{"formula": "InGaAlAs3", "sg": "P3m1", "case": "same cell size and shape as InGaAlSb3", "xc": "PBE0", "computed smallest direct gap [eV]": 0.545}
{"formula": "Ga3AlN4", "sg": "P-43m", "case": "biaxially strained by +2% in the (001) plane", "xc": "GFN1-xTB (tight binding)", "volume [Å³ per atom]": 13.0}